DFT results

## Al₃As₂P [P3m1, trigonal]
r2SCAN results
calculated largest eigenvalue gap in the neighborhood of the Fermi level: 1.748 eV
calculated ε(lowest unoccupied) − ε(highest occupied): 1.748 eV

## TiO2 [P6222], neutral O interstitial, 27-atom cell
GFN1-xTB (tight binding) results
calculated largest eigenvalue gap in the neighborhood of the Fermi level: 2.499 eV
calculated ε(lowest unoccupied) − ε(highest occupied): 2.499 eV
lab value: undoped TiO2 (anatase, I41/amd): band gap 3.2 eV

## Hf2TiSe6 [P-3m1], Nb substituting for Ti, 1 in 4
PBE+D3(BJ) results
length of lattice vector a: 3.641 Å
c-axis length: 18.07 Å
average of the 6 shortest interatomic distances from the doping site: 2.614 Å
relative change in mean atomic volume: 0.189 %

## AuInTe₂(112̄0) [P3m1, trigonal], slab thickness = 9.1 Å
PET-MAD-S 1.6 (machine-learned potential) results
specific surface energy: 0.16 J/m²

## SiTi(101̄0) [P6₃/mmc, hexagonal], slab thickness = 11.8 Å
PBE results
vacuum work function: 4.35 eV

## Fe₃NiO₄ [Pm3̄m, cubic]
PBE results
average DOS within approximately ±0.4 eV of the Fermi level: 0.853 states/eV per atom
spin polarization near the Fermi level: -83.55 %
highest spin magnetic moment among all atomic sites: 3.683 μB
FeO–NiO mixing energy (Fm3̄m endmembers as reference): -2.273 meV atom⁻¹

## CdMg₂O₄Zn [Cm, monoclinic], neutral Va_Zn, 32 atoms per supercell, pure elements as reference
PBE results
formation energy: 5.54 eV

## Cu₂Zn [C2/m, monoclinic]
PBE results
average DOS within approximately ±0.2 eV of the Fermi level: 0.276 states/eV per atom